[r2SCAN shifted to the HSE06 gap] tetragonal F6 Hg1 Na1 Tl1 (P42nm, No. 102): long-wavelength index of refraction = 1.59, optical dielectric constant = 2.53, index of refraction at 589 nm = 1.61, optical anisotropy Δn in the long-wavelength limit = 0.030, birefringence (λ = 589 nm) = 0.030, V-number = 32
[r2SCAN+U shifted to the HSE06 gap] triclinic Fe2 Mn1 O24 P6 Ti3 (P1, No. 1): long-wavelength index of refraction = 1.84, optical dielectric constant = 3.37, index of refraction at 589 nm = 1.91, optical anisotropy Δn in the long-wavelength limit = 0.033, birefringence (λ = 589 nm) = 0.043, absorption threshold for vertical transitions at α = 1 μm⁻¹ = 2.46 eV
[r2SCAN+rVV10 shifted to the HSE06 gap] BiTiO3Cl (C2/m): long-wavelength index of refraction = 2.27, optical dielectric constant = 5.14, index of refraction at 589 nm = 2.36, optical anisotropy Δn in the long-wavelength limit = 0.126, birefringence (λ = 589 nm) = 0.146, V-number = 19
[r2SCAN shifted to the HSE06 gap] hexagonal K2 O3 Pd1 (P63/mcm, No. 193): long-wavelength index of refraction = 2.16, optical dielectric constant = 4.66, index of refraction at 589 nm = 2.26, optical anisotropy Δn in the long-wavelength limit = 0.371, birefringence (λ = 589 nm) = 0.425, V-number = 15
[r2SCAN+U+rVV10 shifted to the HSE06 gap] rhombohedral Br6 Li2 Mn1 (R-3, No. 148): long-wavelength index of refraction = 2.52, optical dielectric constant = 6.35, index of refraction at 589 nm = 1.96, optical anisotropy Δn in the long-wavelength limit = 0.033, birefringence (λ = 589 nm) = 0.156, absorption threshold for vertical transitions at α = 1 μm⁻¹ = 1.44 eV
[r2SCAN shifted to the HSE06 gap] tetragonal Ce2 Hf2 O5 S2 (I4/mmm, No. 139): long-wavelength index of refraction = 2.10, optical dielectric constant = 4.40, index of refraction at 589 nm = 2.17, optical anisotropy Δn in the long-wavelength limit = 0.064, birefringence (λ = 589 nm) = 0.142, absorption threshold for vertical transitions at α = 1 μm⁻¹ = 2.49 eV
[r2SCAN shifted to the HSE06 gap] RbK(OH)2 (I4/m): long-wavelength index of refraction = 1.57, optical dielectric constant = 2.46, index of refraction at 589 nm = 1.58, optical anisotropy Δn in the long-wavelength limit = 0.008, birefringence (λ = 589 nm) = 0.007, V-number = 56
[r2SCAN+U shifted to the HSE06 gap] tetragonal F10 Ni3 Rb4 (I4/mmm, No. 139): long-wavelength index of refraction = 1.53, optical dielectric constant = 2.34, index of refraction at 589 nm = 1.54, optical anisotropy Δn in the long-wavelength limit = 0.001, birefringence (λ = 589 nm) = 0.001, V-number = 73
[r2SCAN shifted to the HSE06 gap] monoclinic Cr1 Se3 V1 (P21/m, No. 11): long-wavelength index of refraction = 3.57, optical dielectric constant = 12.7, index of refraction at 589 nm = 3.68, optical anisotropy Δn in the long-wavelength limit = 0.263, birefringence (λ = 589 nm) = 0.856, absorption threshold for vertical transitions at α = 1 μm⁻¹ = 1.03 eV
[r2SCAN+U shifted to the HSE06 gap] Co2FeV3(PO4)6 (P1): long-wavelength index of refraction = 1.96, optical dielectric constant = 3.83, index of refraction at 589 nm = 1.67, optical anisotropy Δn in the long-wavelength limit = 0.132, birefringence (λ = 589 nm) = 0.293, absorption threshold for vertical transitions at α = 1 μm⁻¹ = 1.58 eV
[r2SCAN+U+rVV10 shifted to the HSE06 gap] orthorhombic C4H6MnO6 (P212121, No. 19): long-wavelength index of refraction = 1.60, optical dielectric constant = 2.57, index of refraction at 589 nm = 1.62, optical anisotropy Δn in the long-wavelength limit = 0.022, birefringence (λ = 589 nm) = 0.024, V-number = 56
[r2SCAN+U shifted to the HSE06 gap] monoclinic O9 Sr3 Ti1 V2 (C2, No. 5): long-wavelength index of refraction = 2.34, optical dielectric constant = 5.49, index of refraction at 589 nm = 2.54, optical anisotropy Δn in the long-wavelength limit = 0.064, birefringence (λ = 589 nm) = 0.109, absorption threshold for vertical transitions at α = 1 μm⁻¹ = 2.79 eV